Computed values

According to GGA-PBEsol, rhombohedral Co2NiV(0001) (R-3m) (6.0 Å film) (remark: doubtful) has a net magnetic moment μ of 0.34 Bohr magnetons per atom.
According to r2SCAN+rVV10, nickel incorporated on the copper sublattice (Ni_Cu) (next to 4 Cu, 2 Ge and 6 Zn) in monoclinic Cu6GeZn5 (P2/m) (1 in 12) has a ΔE_sub of -0.43 eV.
According to HSE, magnesium incorporated on the aluminum sublattice (Mg_Al) (site 2 of 4) in trigonal Al4AsGa2Sb5 (P3m1) (1 in 16) (remark: doubtful) has a computed maximum bandgap in the neighbourhood of the Fermi energy of 0.670 eV, a cell spin magnetic moment of 0.000 μ_B and a maximum atom-resolved spin moment of 0.000 μ_B.
At the PET-OMat-S (machine-learned potential) level, a neutral bismuth-on-hafnium antisite (Bi_Hf) in orthorhombic BiHfTi (Pnma) (24-atom cell, from the pure elements) shows a formation energy E_f of 1.72 eV.
At the r²SCAN level, a neutral zirconium-on-scandium antisite (Zr_Sc) in tetragonal Al5Sc2Zr (I4/mmm) (32-atom cell) shows an average outward displacement of the defect's nearest neighbors of -0.006 angstrom and a maximum host-atom displacement Δr_max of 0.024 angstrom.
At the MS1 level, monoclinic IrNi4Pd3Si8 (Cm) shows a N(E) within ~0.4 eV of EF of 0.283 states/eV per atom.
At the DFT-LDA level, tetragonal BiGa2Sn2(101) (I4/mmm) (3.8 Å film) shows a computed band-gap energy of 0.00 eV.
At the HISS level, a neutral yttrium monovacancy (V_Y) in tetragonal AlSiY (I41md) (30-atom cell) shows a N(E) within ~0.4 eV of EF of 0.229 states/eV per atom.